First-principles data

HfGe4SiN8 (R3m), biaxially strained by -1.6% in the (10-10) plane by PBEsol => computed lowest direct band-gap energy E_dir 1.997 eV